- monoclinic VClF2 in C2/m, no. 12: r2SCAN+U+rVV10 mass density 3.10 g/cm^3, energy relative to the most stable decomposition products 36 meV/atom
- trigonal CdSn3GeTe3Se2 in P3m1, no. 156: r2SCANh magnetic moment per atom 0.00 μ_B/atom
- V3Fe2SiN in Fd-3m: r2SCAN enthalpy of formation -0.67 eV per atom
- Hg2GeSe4 in I-4, carriers: holes: PBEsol, with the gap widened to HSE06's high-frequency dielectric constant with the band gap corrected to the HSE06 value 9.1, static relative permittivity εr with the bandgap opened to match HSE06 16.1
- rhombohedral ZnBe2Se3 in R3m, no. 160: a fit to the RPA's screening (on r2SCAN's bands) reciprocal screening length 1.26 Å⁻¹
- CdAlSbSe in R3m: r2SCAN+rVV10 volume 28.6 Å³/atom
- cubic Cd4Se3S in P-43m, no. 215, temperature: 300: Boltzmann equation in r2SCAN r2SCAN BTE lattice thermal conductivity at 300 K, averaged over x, y and z 7.21 W/mK, κ_lat along the lowest-conductivity axis (T = 300 K, BTE, r²SCAN) 7.21 W/mK, r2SCAN Boltzmann-transport lattice thermal conductivity anisotropy (highest/lowest direction) at 300 K 1.00, mean fractional phonon linewidth ⟨Γ/ω⟩ at T = 300 K from r²SCAN 2.6 %, relative coherence contribution to the lattice thermal conductivity at 300 K (BTE, r2SCAN) 2.16 %
- La2CrO6 in C2/c, temperature: 600: Boltzmann equation in PET-OMat, on a structure that the potential relaxed and DFT didn't mean relative phonon linewidth at 600 K (BTE, machine-learning potential) 9.05 %
- rhombohedral Ba4AgHgSnSb in R3m, no. 160: r2SCAN+rVV10 shear elastic modulus 19 GPa, Young's modulus (Y) 46 GPa
- triclinic Sr3CaB8O16 in P-1, no. 2: r2SCAN enthalpy of formation -2.90 eV per atom
- orthorhombic ZnGeO3 in Pca2_1, no. 29: r2SCAN bulk modulus 225 GPa
- tetragonal Ga4Al in I4/m, no. 87: PBEsol mass density 5.86 g/cm^3, energy relative to the most stable decomposition products 29 meV/atom, density of states at the Fermi energy 0.39 per eV per atom